Simulation summary

- Ba2BiBrCl6 [Imm2]: DFT-r2SCAN optical permittivity ε<sub>opt</sub> 4.03
- BeP<sub>2</sub>O<sub>6</sub> [No. 41]: DFT-r2SCAN optical permittivity ε<sub>opt</sub> 2.06
- CuAu-ordered CuInS2 [P-4m2]: DFT-r2SCAN optical permittivity ε<sub>opt</sub> 9.06, minimum optical phonon frequency at q = 0 67 cm⁻¹, highest Γ-point phonon frequency including LO–TO splitting 329 cm⁻¹, dielectric factor 1/ε∞ − 1/ε0 in the Fröhlich coupling 0.0280; vs lab value: CuInS2 (chalcopyrite, I-42d): electronic permittivity 6.3 (from refractive index squared)
- La3CuGeO7 [P63]: DFT-r2SCAN optical permittivity ε<sub>opt</sub> 4.55, minimum optical phonon frequency at q = 0 63 cm⁻¹, highest Γ-point phonon frequency including LO–TO splitting 779 cm⁻¹, average frequency of the IR-active modes 128 cm⁻¹
- defect pyrochlore AgSbO<sub>3</sub>: DFT-r2SCAN optical permittivity ε<sub>opt</sub> 4.25, min. optical phonon freq. -39 cm⁻¹, highest Γ-point phonon frequency including LO–TO splitting 824 cm⁻¹
- Te<sub>7</sub>O<sub>12</sub>F<sub>4</sub> [No. 1]: DFT-r2SCAN optical permittivity ε<sub>opt</sub> 4.27
- scheelite-type ZrGeO<sub>4</sub>: DFT-r2SCAN optical permittivity ε<sub>opt</sub> 4.53, min. optical phonon freq. 169 cm⁻¹, highest Γ-point phonon frequency including LO–TO splitting 833 cm⁻¹, largest principal refractive index 2.15, largest principal value of Z*(Zr) 5.25 e
- RhAgRb₂I₆ [P-3m1]: DFT-r2SCAN optical permittivity ε<sub>opt</sub> 4.75
- ScC2N3Te [Pmma]: DFT-r2SCAN optical permittivity ε<sub>opt</sub> 4.87
- rubidium palladium telluride Rb<sub>2</sub>PdTe<sub>2</sub> [No. 71]: DFT-r2SCAN optical permittivity ε<sub>opt</sub> 6.65
- double perovskite Ba<sub>2</sub>YSbO<sub>6</sub> [No. 225]: DFT-r2SCAN optical permittivity ε<sub>opt</sub> 3.95, minimum optical phonon frequency at q = 0 26 cm⁻¹, highest Γ-point phonon frequency including LO–TO splitting 760 cm⁻¹
- sodium scandium telluride NaScTe<sub>2</sub> [No. 141]: DFT-r2SCAN optical permittivity ε<sub>opt</sub> 9.12, min. optical phonon freq. 46 cm⁻¹, highest Γ-point phonon frequency including LO–TO splitting 256 cm⁻¹, largest principal refractive index 3.05, largest principal value of Z*(Sc) 4.75 e
- Li<sub>3</sub>IBr<sub>2</sub> [No. 36]: DFT-r2SCAN optical permittivity ε<sub>opt</sub> 2.81, minimum optical phonon frequency at q = 0 40 cm⁻¹, highest Γ-point phonon frequency including LO–TO splitting 362 cm⁻¹, average frequency of the IR-active modes 265 cm⁻¹
- SbBr<sub>2</sub>F [No. 8]: DFT-r2SCAN optical permittivity ε<sub>opt</sub> 3.80
- strontium calcium antimonide SrCa<sub>2</sub>Sb<sub>2</sub> [No. 164]: DFT-r2SCAN optical permittivity ε<sub>opt</sub> 7.04
- aluminum tantalum oxide AlTaO<sub>4</sub> [No. 13]: DFT-r2SCAN optical permittivity ε<sub>opt</sub> 4.25, minimum optical phonon frequency at q = 0 122 cm⁻¹, highest Γ-point phonon frequency including LO–TO splitting 867 cm⁻¹
- cesium yttrium fluoride Cs<sub>3</sub>YF<sub>6</sub> [No. 139]: DFT-r2SCAN optical permittivity ε<sub>opt</sub> 2.12
- potassium sodium silver bromide KNa<sub>2</sub>AgBr<sub>4</sub> [No. 123]: DFT-r2SCAN optical permittivity ε<sub>opt</sub> 3.26
- CaAlSiH [No. 156]: DFT-r2SCAN optical permittivity ε<sub>opt</sub> 12.10, minimum optical phonon frequency at q = 0 171 cm⁻¹, highest Γ-point phonon frequency including LO–TO splitting 1380 cm⁻¹, average frequency of the IR-active modes 214 cm⁻¹
- lead tin sulfide PbSnS<sub>2</sub> [No. 26]: DFT-r2SCAN optical permittivity ε<sub>opt</sub> 10.93, minimum optical phonon frequency at q = 0 28 cm⁻¹, highest Γ-point phonon frequency including LO–TO splitting 294 cm⁻¹
- cesium yttrium oxide CsYO<sub>2</sub> [No. 194]: DFT-r2SCAN optical permittivity ε<sub>opt</sub> 3.82, minimum optical phonon frequency at q = 0 45 cm⁻¹, highest Γ-point phonon frequency including LO–TO splitting 499 cm⁻¹, average frequency of the IR-active modes 181 cm⁻¹, ionic part of the dielectric constant (ε<sub>s</sub> − ε<sub>∞</sub>) 12.3
- lithium barium cobalt hydride LiBaCoH<sub>6</sub> [No. 160]: DFT-r2SCAN optical permittivity ε<sub>opt</sub> 3.62, minimum optical phonon frequency at q = 0 108 cm⁻¹, highest Γ-point phonon frequency including LO–TO splitting 1842 cm⁻¹
- Pb2SnF6 [Aem2]: DFT-r2SCAN optical permittivity ε<sub>opt</sub> 3.45
- sodium tungsten oxide Na<sub>2</sub>W<sub>2</sub>O<sub>7</sub> [No. 64]: DFT-r2SCAN optical permittivity ε<sub>opt</sub> 3.09, minimum optical phonon frequency at q = 0 33 cm⁻¹, highest Γ-point phonon frequency including LO–TO splitting 985 cm⁻¹